Simulation summary

Crystal & Symmetry & System & Method & Remark & Result \\
\hline
hcp elemental silver & No. 194 & +1.5% biaxial strain in the (0001) plane, other dimensions held & DFT (LDA) & - & density of states within about 0.2 eV of the Fermi energy 0.298 states/eV per atom; mean Fermi velocity ⟨v$_{F}$⟩ 13.11 10⁵ m/s \\
trigonal Sn$_{3}$TeSe$_{5}$ & No. 156 & - & LDA (VWN) & - & density of states within about 0.2 eV of the Fermi energy 0.208 states/eV per atom \\
MgCu2-type CaAl$_{2}$ & - & - & rSCAN & - & density of states within about 0.2 eV of the Fermi energy 0.432 states/eV per atom \\
tetragonal HfSnSe$_{4}$ & No. 123 & at 2 GPa & PW91 & - & density of states within about 0.2 eV of the Fermi energy 0.555 states/eV per atom \\
VZr2CN2 & Immm & - & DFT (PBEsol) & - & density of states within about 0.2 eV of the Fermi energy 0.495 states/eV per atom; maximum local spin moment 0.000 Bohr magnetons \\
rhombohedral Sb$_{2}$Se$_{2}$Te & No. 166 & on the lattice of Ga2Se2Te & r2SCAN+D3(BJ) & - & density of states within about 0.2 eV of the Fermi energy 0.158 states/eV per atom \\
tetragonal Si$_{5}$C$_{3}$Ge$_{2}$ & No. 119 & at 4.5 GPa & DFT (PBE) & doubtful: the k-mesh, or the interpolation on it, may be too coarse & density of states within about 0.2 eV of the Fermi energy 0.163 states/eV per atom \\
Ag5Ge2 & R-3m & +0.5% biaxial strain in the (10-10) plane & DFT (PBEsol) & - & density of states within about 0.2 eV of the Fermi energy 0.317 states/eV per atom; strain-induced change in total energy 0.181 meV atom⁻¹; average of the two in-plane principal stresses (tension taken as positive) 0.365 GPa \\